Computed values

1. TiVO4 (Pmc21): r²SCAN E_form -2.91 eV atom⁻¹
2. BiIn2N (P3m1): r²SCAN E_form 0.08 eV atom⁻¹
3. KNiAu3C6N6 (P312): BEEF-vdW E_form 0.12 eV atom⁻¹
4. Mg3Pd2Zn intermetallic (Cmmm): PBEsol E_form -0.51 eV atom⁻¹